First-principles data

Crystal  System  Theory  Remark  Arrhenius activation energy of molecular desorption (250 °C) [eV]  Log10 of the rate constant of molecular desorption in s⁻¹ (150 °C)  Log10 of the rate constant of molecular desorption in s⁻¹ (250 °C)  Log10 of the rate constant of molecular desorption in s⁻¹ (350 °C)
amorphous SiO₂ surface with an OH density of 4.1 nm⁻²  bis(ethylcyclopentadienyl)ruthenium adsorbed on a full inhibitor layer of trimethoxy(propyl)silane (bound by Si(nPr)(OMe)3 + H* → SiC5H13O2* + CH4O; 2.8 per nm²), less one molecule per cell,, supercell area of 1.45 nm²  transition-state theory on HSE06-D3(BJ)//r²SCAN+rVV10  not checked against measurements; one patch of a glass that a learned potential made; the slab has a lower form; with estimated vibrations  0.73  9.5  11.2  12.3